| crystal | case | method | remark | result |
|---|---|---|---|---|
| Co_6/graphene | lowest form found, unreacted with the surface | r²SCAN+rVV10 | this method missed its lab check | cluster binding energy per atom vs. separated adatoms on the surface (positive = bound) 1.80 eV; adatom detachment energy (one atom, final state an isolated adatom) 2.76 eV; binding energy per atom relative to free atoms (positive = bound) 2.61 eV; energy to split into supported clusters of 4 and 2 atoms 3.24 eV; energy to split into supported clusters of 3 and 3 atoms 3.33 eV |
| Ti_4 on clean GaN(10$\bar{1}$0) | lowest form found, unreacted with the surface | rev-vdW-DF2 | the same calculation in r2SCAN+rVV10 missed its lab check; a much lower form may have been missed; rests on an intact structure that is metastable against reacting with the surface; the flat form isn't level | cluster binding energy per atom vs. separated adatoms on the surface (positive = bound) 0.00 eV; adatom detachment energy (one atom, final state an isolated adatom) -0.19 eV; formation energy per metal atom (reference: bulk metal) 0.53 eV; binding energy per atom relative to free atoms (positive = bound) 4.86 eV |
| a 3-atom Ru cluster on Si(100)-(2×1), with one OH and one H on each dimer, and every OH on the same side of the row | lowest form found, including any reaction with the surface | r²SCAN+rVV10 | this method missed its lab check; an atom lies within the surface; it reacts with the surface, and a lower structure may well be missing | cluster binding energy per atom vs. separated adatoms on the surface (positive = bound) 0.40 eV; formation energy per metal atom (reference: bulk metal) 1.25 eV; binding energy per atom relative to free atoms (positive = bound) 5.42 eV |
| adsorbed Ta cluster of size n = 4 on Cu(111) | lowest form found, unreacted with the surface | DFT (PBEsol) | the same calculation in r2SCAN+rVV10 missed its lab check | cluster binding energy per atom vs. separated adatoms on the surface (positive = bound) 2.28 eV; formation energy per metal atom (reference: bulk metal) 2.07 eV; binding energy per atom relative to free atoms (positive = bound) 6.86 eV; energy to split into supported clusters of 2 and 2 atoms 3.85 eV |
| Zn2 cluster adsorbed on the bare TiN(111) surface with Ti termination | lowest form found, unreacted with the surface | DFT (PBEsol) | the same calculation in r2SCAN+rVV10 missed its lab check; the slab's magnetism may be an artefact | cluster binding energy per atom vs. separated adatoms on the surface (positive = bound) 0.07 eV; adatom detachment energy (one atom, final state an isolated adatom) 0.15 eV; formation energy per metal atom (reference: bulk metal) -0.37 eV; binding energy per atom relative to free atoms (positive = bound) 1.95 eV |
| supported cluster of 4 gold atoms on bare β-Si$_{3}$N$_{4}$(0001) | lowest form found, unreacted with the surface | HSE06+D3(BJ)//r²SCAN+rVV10 | the same calculation in r2SCAN+rVV10 missed its lab check; the surface is metastable, as it has a lower form | cluster binding energy per atom vs. separated adatoms on the surface (positive = bound) 0.59 eV; binding energy per atom relative to free atoms (positive = bound) 3.09 eV; energy to split into supported clusters of 2 and 2 atoms 0.19 eV |
| adsorbed Re cluster of size n = 3 on W(110) | lowest form found, unreacted with the surface | RPBE | the same calculation in r2SCAN+rVV10 missed its lab check | cluster binding energy per atom vs. separated adatoms on the surface (positive = bound) 0.02 eV; adatom detachment energy (one atom, final state an isolated adatom) 0.24 eV; formation energy per metal atom (reference: bulk metal) 0.77 eV; binding energy per atom relative to free atoms (positive = bound) 6.27 eV |
| a 6-atom Mo cluster on α-cristobalite SiO2(101) with 4.9 Cl per nm² | lowest form found, unreacted with the surface | DFT (PBEsol) | the same calculation in r2SCAN+rVV10 missed its lab check; rests on an intact structure that is metastable against reacting with the surface | cluster binding energy per atom vs. separated adatoms on the surface (positive = bound) 3.90 eV; adatom detachment energy (one atom, final state an isolated adatom) 5.48 eV; formation energy per metal atom (reference: bulk metal) 3.12 eV; binding energy per atom relative to free atoms (positive = bound) 4.00 eV; energy to split into supported clusters of 4 and 2 atoms 4.84 eV; energy to split into supported clusters of 3 and 3 atoms 7.62 eV |
| 2-atom Cu cluster on bare hexagonal La2O3(0001) | lowest form found, unreacted with the surface | DFT (PBEsol) | the same calculation in r2SCAN+rVV10 missed its lab check | cluster binding energy per atom vs. separated adatoms on the surface (positive = bound) 0.98 eV; adatom detachment energy (one atom, final state an isolated adatom) 1.95 eV; formation energy per metal atom (reference: bulk metal) 1.85 eV; binding energy per atom relative to free atoms (positive = bound) 2.22 eV |
| 2-atom Ru cluster on chlorinated monoclinic HfO2(-111), with 2.3 terminal Cl and 6.9 bridging Cl per nm² | lowest form found, including any reaction with the surface | rev-vdW-DF2 | the same calculation in r2SCAN+rVV10 missed its lab check; may include a change of the surface itself; it reacts with the surface, and a lower structure may well be missing | cluster binding energy per atom vs. separated adatoms on the surface (positive = bound) 0.08 eV; formation energy per metal atom (reference: bulk metal) 2.95 eV; binding energy per atom relative to free atoms (positive = bound) 4.21 eV |
| Mo5/MoS$_{2}$ monolayer, freestanding, with 1 in 16 top S atoms vacant | lowest form found, unreacted with the surface | DFT (PBEsol) | the same calculation in r2SCAN+rVV10 missed its lab check; each separated part has a vacancy of its own | cluster binding energy per atom vs. separated adatoms on the surface (positive = bound) 0.53 eV |
| adsorbed Sn cluster of size n = 4 on Ru(0001) | lowest form found, unreacted with the surface | DFT (PBEsol) | the same calculation in r2SCAN+rVV10 missed its lab check | cluster binding energy per atom vs. separated adatoms on the surface (positive = bound) 0.19 eV; adatom detachment energy (one atom, final state an isolated adatom) 0.24 eV; energy to split into supported clusters of 2 and 2 atoms 0.38 eV |